Calculated properties

When CaV2O6 (space group C2/m) is calculated with PBE, the lowest optical phonon frequency at Γ (imaginary shown as negative) is 76.39 cm^-1, the orientationally averaged electronic relative permittivity εr,∞ is 3.772 and the direction-averaged n(0) is 1.942.
When monoclinic Mo₂N₅Ti₂Zr (space group C2/m, no. 12) is calculated with PBE, the D(E) averaged from about 0.2 eV below to about 0.2 eV above EF is 0.467 states/eV per atom.
We ran PBE+D3(BJ) on Zr2I3Br3 (space group Pm) (at 1.5 GPa) and found that its V/N is 31.0 Å³ per atom.
We ran PBEsol on K2Na3Br5 (space group I4/mmm) and found that its total (electronic + ionic) dielectric constant is 8.4.